Simulation summary

DFT-r2SCAN gives nitrogen at the Σ9 (221)[11̄0] symmetric tilt grain boundary in fcc rhodium (solute coverage of one atom per 0.87 nm²) (remark: this method missed its lab check) an impurity segregation energy at the preferred site with respect to an interstitial position in bulk Rh (negative = exothermic) of -1.09 eV.